First-principles data

Q: What does r²SCAN give for monoclinic Hf₄Zr₂CO₂ (space group C2/m, #12)?
A: The average distance d_avg from Zr to the 3 nearest atoms is 2.302 Å and the average distance d_avg from Hf to the 3 nearest atoms is 2.272 Å.